Simulation summary

Q: What does scalar-relativistic LDA give for a pair of neutral Sr and Ir atoms in vacuum (lowest state found, E(AB) − E(A) − E(B)) (remark: not checked against measurements)?
A: The two-body interaction energy at 0.8 Å separation is 616.3 eV, the two-body interaction energy at 0.9 Å separation is 372.1 eV and the two-body interaction energy at 1 Å separation is 226.0 eV.

Q: What does scalar-relativistic PBE0 give for a pair of neutral N and Cl atoms in vacuum (lowest state found, E(AB) − E(A) − E(B)) (remark: not checked against measurements)?
A: The two-body interaction energy at 0.35 Å separation is 819.9 eV, the two-body interaction energy at 0.4 Å separation is 585.4 eV, the two-body interaction energy at 0.45 Å separation is 432.7 eV, the two-body interaction energy at 0.5 Å separation is 330.1 eV, the two-body interaction energy at 0.6 Å separation is 204.8 eV and the two-body interaction energy at 0.7 Å separation is 121.9 eV.

Task: estimate the scalar-relativistic ωB97M-V result for an isolated pair of neutral Si and Fe atoms (lowest electronic state found, relative to the separate atoms) (remark: not checked against measurements).
Answer: two-body interaction energy at 0.2 Å separation 7002.8 eV, two-body interaction energy at 0.25 Å separation 4479.0 eV, two-body interaction energy at 0.3 Å separation 2936.9 eV, two-body interaction energy at 0.35 Å separation 1981.9 eV, two-body interaction energy at 0.4 Å separation 1385.6 eV and two-body interaction energy at 0.45 Å separation 999.0 eV

Task: estimate the scalar-relativistic LDA result for a pair of neutral N and Tc atoms in vacuum (lowest state found, E(AB) − E(A) − E(B)) (remark: not checked against measurements).
Answer: two-body interaction energy at 1 Å separation 26.47 eV, two-body interaction energy at 1.1 Å separation 10.97 eV, two-body interaction energy at 1.2 Å separation 1.903 eV, two-body interaction energy at 1.3 Å separation -3.246 eV and two-body interaction energy at 1.4 Å separation -5.970 eV